1. surface reaction SiI$_{3}$CH$_{2}$CHCH$_{2}$_ads → CH$_{2}$CHCH$_{2}$_ads + SiI$_{3}$_ads on NiSi$_{2}$(111), Si termination: optB88-vdW//rev-vdW-DF2 (remark: the same calculation in rev-vdW-DF2 missed its lab check; only an estimate, as no saddle converged) activation energy from the adsorbed reactant 1.06 eV, transition-state energy relative to the gas-phase reactant -0.36 eV